| formula | symmetry | case | functional | remark | isotropic component of the phosphorus-31 hyperfine tensor [MHz] | axial hyperfine parameter b of phosphorus-31 (with A∥ = a + 2b) [MHz] |
|---|---|---|---|---|---|---|
| zinc-blende GaP | F-43m | Pt on Ga's site, charge -2, spin 1/2, about Cs symmetry, nucleus: P with 4 Ga at 2.36 to 2.38 Å, 6.03 Å from the atom with the most spin | DD-PBE0 on HSE06 geometries | the isotropic part lacks core polarization | 39.5 | 5.08 |
| zinc-blende InP | F-43m | (N$_{P}$ + H$_{i}$) complex, charge 0, spin 1/2, about C3v symmetry, nucleus: P with 4 In at 2.55 to 2.56 Å, 6.34 Å from the atom with the most spin, mean of 3 alike | DD-PBE0 on HSE06 geometries | the isotropic part lacks core polarization | 52.8 | 5.17 |